Computed values

1. N_O with added F near the a-HfO₂/a-In₂O₃ interface, in the amorphous In₂O₃, 2.3 Å away from interface 1: HISS (remark: one site in one model; a metastable level in HSE06; includes a wider rearrangement of the stack; an unsure charge correction; its depth differs with its charge; the same calculation in HSE06 missed its lab check) transition level above valence band of amorphous In2O3 (+6/+5) 1.88 eV